r2SCAN-L predicts that YKCs$_2$Br$_6$ (Fm$\bar{3}$m, No. 225) (remark: doubtful) has a harmonic average of the effective mass of holes over crystal directions of 2.064 m_0.

mBEEF gives Ca2ZnO3 (P-3m1) a harmonic average of the effective mass of holes over crystal directions of 1.023 m_0.